rev-vdW-DF2 run on breakdown of HCOOH* into HCO* and OH* on an Mo(110) surface carrying a preadsorbed O layer of 10.7 atoms per nm², 1.12 nm² cell (remark: not checked against measurements; the layer rearranges into a lower form than its reference; the layer has a lower arrangement that the search missed) finished: reaction energy (each species adsorbed separately) = -1.52 eV
rev-vdW-DF2 run on tmm ligand loss from Ru(tmm)(CO)* to give Ru(CO)* and tmm* on Ru(0001), tmm: trimethylenemethane (remark: this method puts whole depositions too far uphill) finished: reaction energy (each species adsorbed separately) = 0.10 eV